{"formula": "L-LiTa3O8", "xc": "r2SCAN+rVV10", "remark": "doubtful", "hole conductivity effective mass (directional harmonic mean) [mₑ]": 2.146}
{"formula": "CuAgAl2STe3", "sg": "P1", "xc": "HSE06", "hole conductivity effective mass (directional harmonic mean) [mₑ]": 0.352, "excess enthalpy over a mechanical mixture of C2 Cu2Al2STe3 and C2 Ag2Al2STe3 [meV per atom]": 7.192}